trigonal Tm2O2Se in P-3m1, temperature: 300, carriers: holes, doping: 19 by phonons at Γ and the response to a field (PBEsol) -> relative permittivity ε_r (static, AMSET input) 13.6, effective polar phonon frequency in energy units 47 meV